DFT results

Crystal & Space group & Functional & Mean atomic volume [A^3/atom] \\
\hline
W3TeO12 & Amm2 & DFT (PBEsol) & 14 \\